Simulation summary

MACE-MPA-0 (machine-learned potential) run on ordered In0.25Al0.75N in #156, Ti_{In}, 1/4 substitution finished: substitutional energy = -3.6 eV